Calculated properties

1. OH-terminated Si(111), recoil ejection of Si from the surface, outward kick perpendicular to the surface on the Si atom (4 Si-Si surface bonds, 2.92 Å below the top atom), 1.15 nm² supercell at 0 K, one trajectory after 13.62 eV recoil: r²SCAN molecular dynamics mag. moment on the Si (atomic spheres, 5.67 fs) 0.00 μ_B, mag. moment on the Si (atomic spheres, 11.76 fs) 0.00 μ_B, mag. moment on the Si (atomic spheres, 17.34 fs) 0.00 μ_B, mag. moment on the Si (atomic spheres, 25 fs) 0.00 μ_B, mag. moment on the Si (atomic spheres, 33.74 fs) 0.05 μ_B, mag. moment on the Si (atomic spheres, 42.36 fs) 0.05 μ_B